Calculated properties

With r2SCAN shifted to the HSE06 gap, we obtain for CdSO₃-II (P2₁/c, No. 14) a long-wavelength limit of the optical refractive index n∞ of 1.75, an electronic contribution to the dielectric constant of 3.08, a n(589 nm) of 1.78, a birefringence Δn at long wavelengths of 0.054, a birefringence (λ = 589 nm) of 0.056 and a constringence of 42.
With r2SCAN, we obtain for PdNi₈S₈ (Fm3̄m, No. 225) a bulk elastic modulus of 103 GPa.
Calculations on Y2W2O9 (P21/c) with r2SCAN yield a ⟨q_Bader⟩(Y) of 2.32 e, a ⟨q_Bader⟩(W) of 3.11 e and a ⟨q_Bader⟩(O) of -1.21 e.
Calculations on PaRbCl₆ (R3̄m, No. 166) with r2SCAN+rVV10 yield a DOS-weighted average of E − E_VBM over occupied Cl 3p states of -1.50 eV.
Calculations on C₁₉H₁₁N₃ (P1̄, No. 2) with r2SCAN+rVV10 yield a hole effective mass at 9 degrees from the crystallographic a direction of 2.2 m₀, an effective mass of holes in a direction inclined at 19° to [011] of 6.3 m₀ and an effective mass of holes in a direction inclined at 11° to [011̄] of 30 m₀.
With r2SCAN, we obtain for CoVAs (F4̄3m, No. 216) a color coordinate L* of 75, a redness (a*) of -1, a b* value of -3 and a CIE 1976 a,b chroma of 4.
With r2SCAN, we obtain for Zn₆Hf₂Sc (P6/mmm, No. 191) a C_abs/V of a small sphere in water (400–700 nm) of 20 μm²/μm³ and a C_abs/V of a small sphere in water (700–1350 nm) of 6.7 μm²/μm³.
Calculations on La₅Sb₂As₂ (Cmce, No. 64) with r2SCAN+rVV10 yield an EF-referenced center of mass of the occupied Sb 5p partial DOS of -2.42 eV, an arsenic 4s occupation number per atom of 1.5, an EF-referenced center of mass of the occupied As 4s partial DOS of -10.70 eV, an arsenic 4p occupation number per atom of 3.7 and an EF-referenced center of mass of the occupied As 4p partial DOS of -2.81 eV.
With r2SCAN+rVV10, we obtain for C₄H₁₀N₁₂O₈ (C2/c, No. 15) an average Bader volume per C atom of 6.4 Å³, an average Bader volume per H atom of 3.3 Å³, an average Bader volume per O atom of 16.2 Å³ and an average Bader volume per N atom of 10.9 Å³.
With r2SCAN, we obtain for Ir₄MnW₃ (I4/mmm, No. 139) a bulk elastic modulus of 319 GPa.
With r2SCAN, we obtain for NaCuTiO3 (Pnma) a principal component of the electric field gradient at the sodium site of -1.92 ×10²¹ V/m², a Na quadrupolar asymmetry parameter ηQ of 0.45, a modulus of the sodium nuclear quadrupole coupling e²Qq/h of 4.82 MHz, a highest NQR transition frequency for Na of 2.49 MHz, a principal component of the electric field gradient at the copper site of -8.12 ×10²¹ V/m² and a Cu quadrupolar asymmetry parameter ηQ of 0.07.
With r2SCAN, we obtain for weberite-type NbGd₃O₇ (Cmcm, No. 63) a ρ_calc of 7.48 g/cm³.